Within PBEsol, a neutral Se-on-S antisite (site 3 of 3) in HgZn4S3Se2 (Imm2) (30-atom cell) is found to have a calculated widest DOS gap near the Fermi level E_F of 0.931 eV and a calculated ε(lowest unoccupied) − ε(highest occupied) of 0.931 eV.
Ru_Si in K2NiF4-type Ca₂SiO₄ (site fraction 1/5) was studied in HSE12 (remark: doubtful), where its calculated widest DOS gap near the Fermi level E_F equals 2.628 eV.
MgRb₃H₅ (#140) was studied in vdW-DF3-opt1, where its calculated widest DOS gap near the Fermi level E_F equals 2.866 eV and its calculated ε(lowest unoccupied) − ε(highest occupied) equals 2.866 eV.
Within rMGGAC, beta-HgB₄O₇ is found to have a calculated widest DOS gap near the Fermi level E_F of 4.133 eV and a calculated ε(lowest unoccupied) − ε(highest occupied) of 2.869 eV.
Within HSE06, neutral V_O (next to 1 Ge, 1 Ti and 1 Zr) in TiZr₂GeO₈ (#12) (36-atom simulation cell) is found to have a calculated widest DOS gap near the Fermi level E_F of 2.275 eV and a calculated ε(lowest unoccupied) − ε(highest occupied) of 2.275 eV.
Within r2SCAN, neutral Krᵢ in TlCdCsCl₆ (#149) (27-atom simulation cell) is found to have a calculated widest DOS gap near the Fermi level E_F of 2.919 eV and a calculated ε(lowest unoccupied) − ε(highest occupied) of 2.919 eV.
Within HSE06, a 2D sheet of TiBr₂ is found to have a calculated widest DOS gap near the Fermi level E_F of 0.746 eV and a calculated ε(lowest unoccupied) − ε(highest occupied) of 0.746 eV.
Ni_C in Si₂CN₄ (#41) (dopant: Ni, 12.5%) was studied in PBEsol (remark: doubtful: the cell isn't fully relaxed), where its calculated widest DOS gap near the Fermi level E_F equals 2.769 eV and its calculated ε(lowest unoccupied) − ε(highest occupied) equals 1.233 eV.
Within HSE06, CsFeMo2O8 (P-3m1) (remark: not the ground state) is found to have a calculated widest DOS gap near the Fermi level E_F of 3.645 eV, a calculated ε(lowest unoccupied) − ε(highest occupied) of 3.645 eV and a largest local magnetic moment (spin contribution) of 4.204 μB.
Within RS-DDH, 6H-ZnS (P63mc) is found to have a calculated widest DOS gap near the Fermi level E_F of 3.530 eV and a calculated ε(lowest unoccupied) − ε(highest occupied) of 3.530 eV. Measurements on it find a band gap of 3.84 eV (6H).
monoclinic HfO₂ was studied in r2SCAN+SOC, where its calculated widest DOS gap near the Fermi level E_F equals 4.523 eV and its calculated ε(lowest unoccupied) − ε(highest occupied) equals 4.523 eV. As measured, it has a band gap of 5.8 eV (monoclinic).
Sn_Se in chalcopyrite GaAgSe₂ (#122) (site fraction 1/16) was studied in SCAN+rVV10, where its calculated widest DOS gap near the Fermi level E_F equals 0.232 eV and its calculated ε(lowest unoccupied) − ε(highest occupied) equals 0.232 eV. Measurements on undoped GaAgSe2 (I-42d) find a band gap of 1.83 eV.
Mg_In in AlGa₂InP₄ (#25) (site fraction 1/4) was studied in OFR2, where its calculated widest DOS gap near the Fermi level E_F equals 1.560 eV and its calculated ε(lowest unoccupied) − ε(highest occupied) equals 0.000 eV.
diamond-cubic Ge (Fd-3m) was studied in HISS, where its calculated widest DOS gap near the Fermi level E_F equals 1.353 eV and its calculated ε(lowest unoccupied) − ε(highest occupied) equals 1.353 eV.
LaNaC₂O₆ (#26) was studied in AM05, where its calculated widest DOS gap near the Fermi level E_F equals 4.131 eV and its calculated ε(lowest unoccupied) − ε(highest occupied) equals 4.131 eV.
Sb_Se in Al₄CdP₄Se (#160) (site fraction 1/4) was studied in vdW-DF2 (remark: doubtful: the moment doesn't fit the electron count, so bands are partly filled on this k-mesh), where its calculated widest DOS gap near the Fermi level E_F equals 0.666 eV and its calculated ε(lowest unoccupied) − ε(highest occupied) equals 0.000 eV.